Simulation summary

FePd7 intermetallic in I4/mmm, No. 139, (114) face, top layer FePd7, then FePd7 | r2SCAN | surface energy per unit area 1.59 J/m^2
Ba2SnTe5 in Pnma, (001) surface, ending in 2 Te over Sn | r2SCAN+rVV10 | surface energy per unit area 0.42 J/m^2
scandium indium oxide (ScInO3) in R-3, No. 148, (10-14) face, top layer O, then 2 O | r2SCAN | surface energy per unit area 1.48 J/m^2
sodium vanadium oxide (Na5VO5) in Pbcm, No. 57, (111) face, top layer half a plane of Na4O2, then 2 Na | r2SCAN | surface energy per unit area 0.54 J/m^2
Mn2Ga2Ge in C2/m, (001) surface, ending in Ga over Mn | r2SCAN | surface energy per unit area 1.20 J/m^2
Al2GeSe in I-42d, No. 122, (101) face, top layer half a plane of Al, then Se | r2SCAN | surface energy per unit area 0.93 J/m^2
scandium nickel carbide (ScNiC2) in P4/nmm, No. 129, (001) face, top layer ScC, then C | r2SCAN | surface energy per unit area 1.75 J/m^2
potassium copper oxide (KCuO2) in Cmcm, No. 63, (010) face, top layer K, then 2 O | r2SCAN | surface energy per unit area 0.38 J/m^2
DyPd2Sn intermetallic in Fm-3m, No. 225, (100) face, top layer half a plane of Pd, then DySn | r2SCAN | surface energy per unit area 1.26 J/m^2
niobium cobalt phosphide (Nb4CoP) in P4/mcc, No. 124, (100) face, top layer half a plane of P, then Nb | r2SCAN | surface energy per unit area 2.31 J/m^2
lanthanum copper tungsten oxide (LaCuW2O8) in P-1, No. 2, (100) face, top layer O, then O and LaO | r2SCAN | surface energy per unit area 0.50 J/m^2
zirconium cobalt germanide (Zr4Co4Ge7) in I4/mmm, No. 139, (101) face, top layer half a plane of Zr2Ge2, then 2 Co | r2SCAN | surface energy per unit area 1.81 J/m^2
Sr3(BO3)As in P63/mmc, (10-13) surface, ending in half a plane of As over SrO3 | r2SCAN | surface energy per unit area 1.03 J/m^2
orthorhombic MnAl6, (110) face, top layer Al, then 2 Al | r2SCAN | surface energy per unit area 1.30 J/m^2
K2Fe(SO4)F3 in Pbcn, No. 60, (110) face, top layer half a plane of O, then K | r2SCAN+U | surface energy per unit area 0.26 J/m^2
TiIrPtAl intermetallic in I-4m2, No. 119, (112) face, top layer TiIrPtAl, then TiIrPtAl | r2SCAN | surface energy per unit area 1.78 J/m^2
BaZnPF in P4/nmm, No. 129, (102) face, top layer ZnF, then Ba | r2SCAN | surface energy per unit area 0.52 J/m^2
V4Al23 intermetallic in P63/mmc, No. 194, (10-10) face, top layer V, then 4 Al and 2 Al | r2SCAN | surface energy per unit area 1.36 J/m^2
MnPt intermetallic in P4/mmm, No. 123, (100) face, top layer half a plane of Mn, then Pt | r2SCAN | surface energy per unit area 2.23 J/m^2
Nd2Co(SO4)2(TeO3)2 in P-1, No. 2, (001) face, top layer half a plane of Co, then O | r2SCAN+U | surface energy per unit area 0.62 J/m^2
minium (Pb3O4), (100) face, top layer Pb (out of PbO2), then 2 O (out of PbO2) and Pb | r2SCAN | surface energy per unit area 0.33 J/m^2
C14 MgCo2 in P63/mmc, No. 194, (10-11) face, top layer half a plane of Co, then MgCo | r2SCAN | surface energy per unit area 1.85 J/m^2
barium strontium silver phosphide (BaSrAg2P2) in P-3m1, No. 164, (10-12) face, top layer P, then Ag | r2SCAN+rVV10 | surface energy per unit area 0.88 J/m^2
calcium platinum silicide (CaPtSi) in Pnma, No. 62, (101) face, top layer 2 Ca, then Pt | r2SCAN | surface energy per unit area 0.78 J/m^2